Simulation summary

A fluorine dopant on an oxygen site in Pb<sub>2</sub>OClI (space group C2/m) (1 in 6) was studied in DFT (PBEsol) (remark: doubtful), where its substitution energy E<sub>sub</sub> equals -0.27 eV.

Within r²SCAN+rVV10, Cd substituting for Ta in D022 TaPd3 (space group I4/mmm) (1 in 9) (remark: doubtful: it includes the strain energy of another functional's geometry) is found to have a substitution energy E<sub>sub</sub> of 0.67 eV.

Within DFT (PBEsol), a lead dopant on a gallium site in GaZr<sub>3</sub>N<sub>2</sub> (space group P6<sub>3</sub>/mmc) (1 in 6) is found to have a substitution energy E<sub>sub</sub> of 0.43 eV.

An antimony dopant on a germanium site in GaZn<sub>2</sub>LaGe (space group Cmme) (1 in 6) was studied in r2SCAN meta-GGA, where its substitution energy E<sub>sub</sub> equals 0.41 eV.

Within r2SCAN meta-GGA, an aluminum dopant on a germanium site in α-ThSi2-type lanthanum digermanide (1 in 20) is found to have a substitution energy E<sub>sub</sub> of -0.02 eV.

An yttrium dopant on a hafnium site (next to 2 S, 2 Se and 2 Te) in Hf<sub>2</sub>S<sub>2</sub>SeTe (space group Pm) (1 in 8) was studied in r²SCAN+D3(BJ), where its substitution energy E<sub>sub</sub> equals -0.42 eV.

A gold dopant on a palladium site (site 2 of 3) in Pd<sub>5</sub>Sc<sub>4</sub>Y (space group P4/mmm) (1 in 20) was studied in PET-OMat-S (machine-learned potential), where its substitution energy E<sub>sub</sub> equals 0.12 eV.

An antimony dopant on a cadmium site in CdB<sub>2</sub>GeO<sub>6</sub> (space group R-3) (1 in 4) was studied in MACE-MPA-0 (machine-learned potential), where its substitution energy E<sub>sub</sub> equals 1.18 eV.